DFT results

Crystal	Space group	Theory	Result
AuSiAs	C2, No. 5	r2SCAN meta-GGA	K0 86 GPa
Rb2KNpSe4	P2/m, No. 10	r²SCAN+rVV10	theoretical smallest direct band-gap energy Eg,dir 0.74 eV; bandgap calculated with spin–orbit coupling (SOC) 0.56 eV
SrBi2Al2O7	R32, No. 155	r²SCAN shifted to the HSE06 gap	energy at which direct absorption first reaches 1 per micrometre 4.68 eV; theoretical absorption edge offset above Eg 0.09 eV; energy at which direct absorption first reaches 10 per micrometre 5.08 eV; 589 nm absorption coefficient due to k-conserving transitions 0.00 per μm; photovoltaic efficiency limit of a 0.5 μm film from direct optical transitions 0.0 %
Mn5Al	Cmmm, No. 65	r2SCAN meta-GGA	volume per atom 13.8 Å³ per atom
Ag2Au3S3	C2, No. 5	r²SCAN+rVV10	CIELAB lightness 58; color coordinate a* 1; CIELAB yellow-blue coordinate b* -9; C*ab 9
Sr2Pt3CuGe4	P-4m2, No. 115	r2SCAN meta-GGA	absorption cross section per unit volume of a small sphere in water from 400 to 700 nm 29 μm²/μm³; absorption cross section per unit volume of a small sphere in water from 700 to 1350 nm 5.6 μm²/μm³
CaPd3O6	Cmmm, No. 65	r²SCAN shifted to the HSE06 gap	refractive index na at 589 nm 3.89; refractive index at 589 nm for light polarized along b 4.00; c-axis refractive index at 589 nm 3.88
ordered Ba0.5Ca1.5Ni	C2/m, No. 12	r²SCAN+rVV10	volume per atom 31.6 Å³ per atom